First-principles data

Calculations on ZrTi$_3$B$_2$S$_2$ in P3m1 with DFT-PBEsol yield a lowest zone-center optical phonon frequency (negative if imaginary) of 135.2 cm^-1, a basal-plane ρ$_e$-ph at 300 K of 22.97 μΩ·cm, a phonon contribution to the c-axis resistivity at 300 K of 76.48 μΩ·cm, a λ of 0.404 and an electronic MFP λ$_e$ (T = 300 K) of 4.557 nm.